r²SCAN with HSE06 band edges predicts that O on N's site in SrSi7N10 (space group Pc) (site 2a at 0.2 0.16 0.33, in the growth that favours it most) has a defect formation energy at mid-gap of 0.40 eV.
r²SCAN with HSE06 band edges predicts that a substitutional N impurity at the Se site in Cu2InBSe4 (space group #82) (at the chemical potential limit most favorable to the defect) has a defect formation energy at mid-gap of 3.22 eV.